formula	symmetry	theory	result	experimental value
In₃Rh₄Sc	Im-3m	DFT-r2SCAN	density 10.15 g/cm³; energy above competing phases 3 meV/atom; cohesive energy 4.85 eV/atom; states at Fermi level 0.44 per eV per atom	-
AlTa₂C	P-3m1	DFT-r2SCAN	density 11.46 g/cm³; energy above competing phases 171 meV/atom; cohesive energy 7.21 eV/atom; states at Fermi level 0.55 per eV per atom	AlTa2C (P63/mmc): density = 11.82 g/cm³
TlBa2PbO6	Fm-3m	DFT-PBEsol	density 8.30 g/cm³; states at Fermi level 0.30 per eV per atom	-
Pb₅Li₈	I4/mmm	DFT-r2SCAN	density 6.75 g/cm³; energy above competing phases 12 meV/atom; cohesive energy 2.40 eV/atom; states at Fermi level 0.26 per eV per atom	-